Calculated properties

We ran rev-vdW-DF2 on the reaction Hf(CH3O)(MeCp)2(CH3)* → Hf(CH3O)(MeCp)(CH3)* + (MeCp)* on Si-terminated HfSi(210) (axes b < c < a) (remark: DFT didn't follow the whole path) and found that its Hf-C bond length in the transition state (breaking bond) is 3.22 Å, its rigid-slab imaginary frequency at the first-order saddle point, given as a positive number is 51 cm⁻¹, its net adsorbate charge at the transition state from Bader analysis is -0.47 e and its ZPE difference between transition state and initial state is -0.16 eV.